First-principles data

morinite (NaCa2Al2(PO4)2(OH)F4·2H2O), temp. 600 K; r²SCAN; phonon frequency below which 50% of the heat is carried: 66 cm-1; phonon frequency below which 90% of the heat is carried: 227 cm-1
BeCdSn2As4 (I-4), at 600 K; r²SCAN+rVV10; grain-interior phonon thermal conductivity parallel to a at 100 nm grain size: 3.0 W/m-K; single-grain lattice thermal conductivity κ_l (b axis, 100 nm grain): 3.0 W/m-K; c-axis lattice thermal conductivity of a single 100 nm grain: 2.3 W/m-K
stannite Cu2ZnGeTe4; r²SCAN+rVV10; root-mean-square displacement of Cu along one axis at 298 K: 0.126 Å; root-mean-square displacement of Zn along one axis at 298 K: 0.122 Å; root-mean-square displacement of Ge along one axis at 298 K: 0.100 Å; root-mean-square displacement of Te along one axis at 298 K: 0.103 Å
ZnBeTe2 (I-42d); r²SCAN+rVV10 and r²SCAN; largest longitudinal piezoelectric stress constant: 0.12 C m⁻²; maximum longitudinal piezoelectric coefficient d_33*: 1.5 pC/N; highest shear-mode piezoelectric charge coefficient: 3.0 pC/N; absolute value of the hydrostatic piezoelectric charge coefficient: 0.0 pC/N; maximum longitudinal piezoelectric voltage coefficient: 17.6 mV m/N; maximum thickness-mode electromechanical coupling coefficient k_t²: 0.2 %